{"compound": "wurtzite gallium mononitride", "system": "Rh_{i}, total magnetic moment 0 μB for q = +3 and 1 μB for q = +2", "method": "HSE06 + one-dimensional multiphonon theory", "remark": "the repulsion is overstated; such values missed their lab check badly, and real capture can be far faster", "direct multiphonon capture cross-section at 300 K (hole capture at charge +2) [cm²]": 1.9e-20, "direct multiphonon capture cross-section at 150 K (hole capture at charge +2) [cm²]": 1.1e-21, "direct multiphonon capture cross-section at 450 K (hole capture at charge +2) [cm²]": 6.9e-20, "direct multiphonon capture coefficient at 300 K (hole capture at charge +2) [cm³/s]": 1.9e-13, "activation energy of the capture cross-section near 300 K (hole capture at charge +2) [eV]": 0.09}
{"compound": "InGaZnO4 (indium gallium zinc oxide)", "space_group": "No. 10", "system": "Os_{Ga}, ordered-cation model, N↑ − N↓ equivalent to 2 μB at q = +3 and 1 μB at q = +2", "method": "r2SCAN + one-dimensional multiphonon theory with HSE06 coupling", "remark": "the carrier changes its orbital on the way; from an extrapolated curve; other routes probably dominate; such values missed their lab check badly, and real capture can be far faster", "direct multiphonon capture cross-section at 300 K (electron capture at charge +3) [cm²]": 4.3e-16}
{"compound": "β-trisilicon tetranitride", "space_group": "No. 176", "system": "Sb_{Si}, total magnetic moment 0 μB for q = -1 and 1 μB for q = -2", "method": "DD-r2SCAN + one-dimensional multiphonon theory with HSE06 coupling", "remark": "it has rearranged away from the named sites; such values missed their lab check badly, and real capture can be far faster", "direct multiphonon capture cross-section at 300 K (electron capture at charge -1) [cm²]": 6.3e-21}
{"compound": "ordered Hf0.5Zr0.5O2", "space_group": "No. 7", "system": "W_{Hf}, total magnetic moment 0 μB for q = +2 and 1 μB for q = +1", "method": "r2SCAN + one-dimensional multiphonon theory with HSE06 coupling", "remark": "the host also self-traps holes; other routes probably dominate; such values missed their lab check badly, and real capture can be far faster", "direct multiphonon capture cross-section at 300 K (hole capture at charge +1) [cm²]": 9.2e-24}